{"compound": "AlTiN2", "space_group": "I41/amd, tetragonal", "system": "Ti-site Zn, an ordered alloy", "method": "optB86b-vdW on r2SCAN geometries", "remark": "not checked against measurements", "solution energy of Zn relative to bulk Zn and bulk Ti [eV]": 3.54}
{"compound": "single W atom on freestanding pristine monolayer InSe", "system": "where it lands, in a periodic sheet of 64 atoms", "method": "r2SCAN+rVV10", "highest occupied eigenvalue aligned to the electrostatic vacuum potential on the atom's side [eV]": -4.69, "E_LUMO − E_vac (atom side) [eV]": -4.17}
{"compound": "a-InGaZnO4 cooled at a rate of 270 × 10¹² K/s", "system": "O atom (neighbours Zn at 1.92 Å (which has 4 O), Zn at 1.95 Å (4 O), Zn at 1.99 Å (4 O), Zn at 2.03 Å (4 O); 3.13 Å from the defect) at an O vacancy (charge +2; the missing O was bonded to 2 In and 2 Zn; nearest metals In at 2.2 Å, In at 2.4 Å, Zn at 2.7 Å, Zn at 2.9 Å and Zn at 3.1 Å)", "method": "r²SCAN", "remark": "such values missed their lab check; a learned potential made the glass", "nuclear quadrupole coupling constant C_Q of ¹⁷O [MHz]": 1.02, "asymmetry ηQ of the quadrupole coupling tensor": 0.56}
{"compound": "gas-phase dissociative electron attachment e⁻ + TaEtCl4 → TaEtCl3 + Cl⁻", "method": "r2SCAN-D4//ωB97X-D3(BJ)", "remark": "not checked against measurements", "Eth (thermochemical, 0 K) [eV]": 0.41}
{"compound": "SnNi2Lu6", "space_group": "Immm, orthorhombic", "system": "r2SCAN structure, axes a < b < c", "method": "r²SCAN", "a-axis ρ₀λ figure of merit in the constant-mean-free-path approximation [×10⁻¹⁶ Ω m²]": 38.2, "ρ₀λ product along b (constant mean free path approximation) [×10⁻¹⁶ Ω m²]": 44.3, "c-axis ρ₀λ figure of merit in the constant-mean-free-path approximation [×10⁻¹⁶ Ω m²]": 46.0, "ρλ (constant λ, from direction-averaged σ) [×10⁻¹⁶ Ω m²]": 42.6}
{"compound": "the gas-phase dissociation MeCHO → CH3CO + H", "system": "parent molecule: acetaldehyde", "method": "r2SCAN-D4//ωB97X-D3(BJ)", "remark": "not checked against measurements", "BDE(0 K) [eV]": 3.61}
{"compound": "amorphous Ga-Zn oxide (Ga:Zn = 5:1)", "system": "Ga atom (bonded to 5 O; 3.50 Å from the defect) at an O vacancy (charge +2; the missing O was bonded to 3 Ga; nearest metals Ga at 2.3 Å, Ga at 2.3 Å, Ga at 2.6 Å, Ga at 2.8 Å and Ga at 3.5 Å)", "method": "r²SCAN", "remark": "such values missed their lab check; a learned potential made the glass", "⁷¹Ga C_Q [MHz]": -12.4, "asymmetry ηQ of the quadrupole coupling tensor": 0.62}
{"compound": "elementary step TaF5(ads) + H(ads) → TaF4(ads) + HF(ads) on the Al-terminated (110) surface of Al3Ta", "method": "optB88-vdW//rev-vdW-DF2", "remark": "the same calculation in rev-vdW-DF2 missed its lab check; the saddle has no imaginary mode on a rigid slab", "ΔE‡ from the separately adsorbed reactants [eV]": 1.71}
{"compound": "corundum (aluminium oxide)", "system": "O-site P, net spin 0 μB at charge +3 and 1 μB at charge +2, in a metastable form at charge +3", "method": "HSE06", "remark": "it has rearranged away from the named sites; one charge is never the lowest (negative U); such barriers missed their lab check, and real ones can be far lower", "classical activation energy for electron capture at charge +3, from the CC diagram [eV]": 1.31, "non-radiative electron-capture barrier by Marcus theory, starting from charge state +3 [eV]": 0.56, "height of the crossing point above the initial-state minimum in the configuration coordinate diagram, hole capture at q = +2 [eV]": 0.13, "activation barrier for capture of a hole at charge +2, Marcus model [eV]": 0.04}
{"compound": "product complex of the gas-phase abstraction Cu(acac)2 + OH → Cu(CH3C(O)CHC(CH2)O)(acac) + H2O", "system": "triplet; acac: acetylacetonate", "method": "ωB97M-V//ωB97X-D3(BJ)", "remark": "not checked against measurements", "ΔH(298 K) relative to separated reactants [kJ/mol]": -122.7}
{"compound": "single ruthenium adatom on one pseudomorphic layer of Ru on Mo(110)", "method": "PBEsol", "remark": "the same calculation in r2SCAN+rVV10 missed its lab check on metal adatoms; probably depends on the cell's size; the added element's arrangement is assumed", "E_ads (vs. isolated atom, negative = bound) [eV]": -6.514}
{"compound": "clean (111) facet of Cu", "system": "iodoethane adsorbed, 0.88 nm² cell", "method": "transition-state theory on optB88-vdW//r2SCAN+rVV10", "remark": "not checked against measurements", "Arrhenius activation energy for molecular desorption (250 °C) [eV]": 0.61, "lg(k_des/s⁻¹), molecular desorption, T = 150 °C": 8.7, "lg(k_des/s⁻¹), molecular desorption, T = 250 °C": 10.1, "lg(k_des/s⁻¹), molecular desorption, T = 350 °C": 11.1, "lg(k_des/s⁻¹), molecular desorption, T = 450 °C": 11.7}